transition-state theory on ωB97M-V//r²SCAN+rVV10 with a CCSD(T) cluster correction predicts that the reaction O-SiH2(NHtBu)* + H2O → O-SiH2(OH)* + tBuNH2 (co-reactant's ligand exchange; following O-H* + SiH2(NHtBu)2 → O-SiH2(NHtBu)* + tBuNH2; the grafted Si is bonded to one O of the surface) on non-crystalline SiO2 with 4.1 surface OH per nm² (1.45 nm² cell) (remark: r2SCAN+rVV10 missed its lab check on barriers; a higher saddle may lie on the way; one patch of a glass that a learned potential made) has a log10 of the rate of crossing the barrier in s⁻¹ (from the gas at 1 Torr, per free site, 100 °C) of 4.3, a log10 of the rate of crossing the barrier in s⁻¹ (from the gas at 1 Torr, per free site, 200 °C) of 4.0, a log10 of the rate of crossing the barrier in s⁻¹ (from the gas at 1 Torr, per free site, 300 °C) of 3.8, a log10 of the rate of crossing the barrier in s⁻¹ (from the gas at 1 Torr, per free site, 400 °C) of 3.7, a log10 of the rate constant of crossing the barrier in s⁻¹ (from the adsorbed state, 100 °C) of 10.1 and a log10 of the rate constant of crossing the barrier in s⁻¹ (from the adsorbed state, 200 °C) of 10.8.
transition-state theory on r²SCAN+rVV10 predicts that the etch step (*Si)GeH2Cl + HCl(g) → *SiH + GeH2Cl2(g) (HCl breaking the last Ge-Si back bond) on H-Si(111) surface with each top Si atom singly terminated (1.15 nm² cell) (remark: this method missed its lab check on barriers) has a log10 of the rate of crossing the barrier in s⁻¹ (from the gas at 1 Torr, per free site, 25 °C) of -23.5, a log10 of the rate of crossing the barrier in s⁻¹ (from the gas at 1 Torr, per free site, 250 °C) of -12.3, a log10 of the rate of crossing the barrier in s⁻¹ (from the gas at 1 Torr, per free site, 600 °C) of -6.2, a log10 of the rate constant of crossing the barrier in s⁻¹ (from the adsorbed state, 25 °C) of -18.0 and a log10 of the rate constant of crossing the barrier in s⁻¹ (from the adsorbed state, 250 °C) of -5.2.